DFT results

crystal	space group	case	theory	remark	result
YCo2Sn	Fm-3m	-	GGA-PBEsol	-	Poisson's ratio (Voigt–Reuss–Hill average) 0.287; longitudinal wave speed cL in a polycrystal 5.147 km s⁻¹; transverse sound velocity vt of the polycrystalline aggregate 2.811 km s⁻¹; elastic Debye temperature θD 371.2 K
tetragonal Hf-Nb-Cu compound HfNbCu	P4/nmm, no. 129	-	GGA-PBEsol	-	Poisson's ratio (Voigt–Reuss–Hill average) 0.329; longitudinal wave speed cL in a polycrystal 4.527 km s⁻¹; transverse sound velocity vt of the polycrystalline aggregate 2.285 km s⁻¹; elastic Debye temperature θD 298.4 K
cubic Ca-Ag compound CaAg5	F-43m, no. 216	-	PET-OMAD-S (machine-learned potential)	-	Poisson's ratio (Voigt–Reuss–Hill average) 0.339; longitudinal wave speed cL in a polycrystal 3.756 km s⁻¹; transverse sound velocity vt of the polycrystalline aggregate 1.853 km s⁻¹; elastic Debye temperature θD 231.4 K
cubic titanium osmium germanide TiOs2Ge	Fm-3m, no. 225	-	GGA-PBEsol	-	Poisson's ratio (Voigt–Reuss–Hill average) 0.305; longitudinal wave speed cL in a polycrystal 5.477 km s⁻¹; transverse sound velocity vt of the polycrystalline aggregate 2.901 km s⁻¹; elastic Debye temperature θD 400.1 K
orthorhombic zinc copper antimonide ZnCuSb2	Amm2, no. 38	-	GGA-PBEsol	-	Poisson's ratio (Voigt–Reuss–Hill average) 0.304; longitudinal wave speed cL in a polycrystal 3.462 km s⁻¹; transverse sound velocity vt of the polycrystalline aggregate 1.836 km s⁻¹; elastic Debye temperature θD 220.5 K
tetragonal Ca-Ru-Ni-Ga compound CaRuNiGa2	I-4m2, no. 119	-	GGA-PBEsol	-	Poisson's ratio (Voigt–Reuss–Hill average) 0.323; longitudinal wave speed cL in a polycrystal 4.707 km s⁻¹; transverse sound velocity vt of the polycrystalline aggregate 2.405 km s⁻¹; elastic Debye temperature θD 311.2 K
cubic platinum gold arsenide Pt6AuAs	Fm-3m, no. 225	-	GGA-PBEsol	-	Poisson's ratio (Voigt–Reuss–Hill average) 0.417; longitudinal wave speed cL in a polycrystal 3.932 km s⁻¹; transverse sound velocity vt of the polycrystalline aggregate 1.481 km s⁻¹; elastic Debye temperature θD 201.0 K
orthorhombic La-Y-Pt compound LaYPt2	Amm2, no. 38	-	GGA-PBEsol	-	Poisson's ratio (Voigt–Reuss–Hill average) 0.362; longitudinal wave speed cL in a polycrystal 3.589 km s⁻¹; transverse sound velocity vt of the polycrystalline aggregate 1.667 km s⁻¹; elastic Debye temperature θD 196.8 K
cubic calcium hexafluorosilicate	Fm-3m, no. 225	-	GGA-PBEsol	-	Poisson's ratio (Voigt–Reuss–Hill average) 0.316; longitudinal wave speed cL in a polycrystal 6.489 km s⁻¹; transverse sound velocity vt of the polycrystalline aggregate 3.364 km s⁻¹; elastic Debye temperature θD 452.3 K
cubic hafnium titanium carbide Hf3TiC4	Pm-3m, no. 221	-	HSE06 hybrid DFT	-	Poisson's ratio (Voigt–Reuss–Hill average) 0.183; longitudinal wave speed cL in a polycrystal 6.859 km s⁻¹; transverse sound velocity vt of the polycrystalline aggregate 4.273 km s⁻¹; elastic Debye temperature θD 613.4 K
α-AlF3	R-3c	-	r2SCAN meta-GGA	doubtful: two programs disagree under PBEsol	Poisson's ratio (Voigt–Reuss–Hill average) -0.005
cubic vanadium silicide VSi	P2_13, no. 198	-	GGA-PBEsol	-	Poisson's ratio (Voigt–Reuss–Hill average) 0.295; longitudinal wave speed cL in a polycrystal 7.859 km s⁻¹; transverse sound velocity vt of the polycrystalline aggregate 4.234 km s⁻¹; elastic Debye temperature θD 599.5 K
cubic gallium vanadate	F-43m, no. 216	-	PBEsol+U	-	Poisson's ratio (Voigt–Reuss–Hill average) 0.420; longitudinal wave speed cL in a polycrystal 7.076 km s⁻¹; transverse sound velocity vt of the polycrystalline aggregate 2.622 km s⁻¹; elastic Debye temperature θD 312.9 K
antiperovskite Sr3SnO	-	-	r2SCAN meta-GGA	-	Poisson's ratio (Voigt–Reuss–Hill average) 0.181; longitudinal wave speed cL in a polycrystal 4.585 km s⁻¹; transverse sound velocity vt of the polycrystalline aggregate 2.861 km s⁻¹; elastic Debye temperature θD 311.5 K
orthorhombic Ti-Ir-Au-Cu compound TiIrAuCu	Pmmm, no. 47	-	GGA-PBEsol	-	Poisson's ratio (Voigt–Reuss–Hill average) 0.360; longitudinal wave speed cL in a polycrystal 4.584 km s⁻¹; transverse sound velocity vt of the polycrystalline aggregate 2.143 km s⁻¹; elastic Debye temperature θD 296.1 K
cubic Zr-Cu-Sn compound Zr6CuSn	Pm-3, no. 200	-	GGA-PBEsol	-	Poisson's ratio (Voigt–Reuss–Hill average) 0.280; longitudinal wave speed cL in a polycrystal 5.032 km s⁻¹; transverse sound velocity vt of the polycrystalline aggregate 2.782 km s⁻¹; elastic Debye temperature θD 337.5 K
cubic trimanganese silicide	Pm-3n, no. 223	-	r2SCAN meta-GGA	doubtful	Poisson's ratio (Voigt–Reuss–Hill average) 0.391; longitudinal wave speed cL in a polycrystal 7.343 km s⁻¹; transverse sound velocity vt of the polycrystalline aggregate 3.109 km s⁻¹; elastic Debye temperature θD 465.9 K
cubic Sc-Au compound Sc3Au	Pm-3n, no. 223	-	GGA-PBEsol	-	Poisson's ratio (Voigt–Reuss–Hill average) 0.385; longitudinal wave speed cL in a polycrystal 3.986 km s⁻¹; transverse sound velocity vt of the polycrystalline aggregate 1.725 km s⁻¹; elastic Debye temperature θD 213.1 K
cubic Nb-Os-Bi compound NbOsBi	F-43m, no. 216	-	HSE12	-	Poisson's ratio (Voigt–Reuss–Hill average) 0.341; longitudinal wave speed cL in a polycrystal 4.643 km s⁻¹; transverse sound velocity vt of the polycrystalline aggregate 2.280 km s⁻¹; elastic Debye temperature θD 278.8 K
orthorhombic Hf-Cu compound HfCu	Pmma, no. 51	-	GGA-PBEsol	-	Poisson's ratio (Voigt–Reuss–Hill average) 0.406; longitudinal wave speed cL in a polycrystal 3.766 km s⁻¹; transverse sound velocity vt of the polycrystalline aggregate 1.499 km s⁻¹; elastic Debye temperature θD 199.5 K
cubic Nb-W-Mo compound NbW2Mo	F-43m, no. 216	-	HSE06 hybrid DFT	-	Poisson's ratio (Voigt–Reuss–Hill average) 0.302; longitudinal wave speed cL in a polycrystal 5.621 km s⁻¹; transverse sound velocity vt of the polycrystalline aggregate 2.995 km s⁻¹; elastic Debye temperature θD 394.4 K
zinc-blende SiGe	F-43m	at 6 GPa	GGA-PBEsol	-	Poisson's ratio (Voigt–Reuss–Hill average) 0.264; longitudinal wave speed cL in a polycrystal 6.670 km s⁻¹; transverse sound velocity vt of the polycrystalline aggregate 3.780 km s⁻¹; elastic Debye temperature θD 461.6 K
Cs2NaIrCl6	Fm-3m	-	MACE-MPA-0+D3(BJ) (machine-learned potential)	-	Poisson's ratio (Voigt–Reuss–Hill average) 0.253; longitudinal wave speed cL in a polycrystal 3.277 km s⁻¹; transverse sound velocity vt of the polycrystalline aggregate 1.885 km s⁻¹; elastic Debye temperature θD 206.7 K
orthorhombic zirconium vanadium nitride Zr2VN	Immm, no. 71	-	GGA-PBEsol	-	Poisson's ratio (Voigt–Reuss–Hill average) 0.312; longitudinal wave speed cL in a polycrystal 6.190 km s⁻¹; transverse sound velocity vt of the polycrystalline aggregate 3.232 km s⁻¹; elastic Debye temperature θD 430.0 K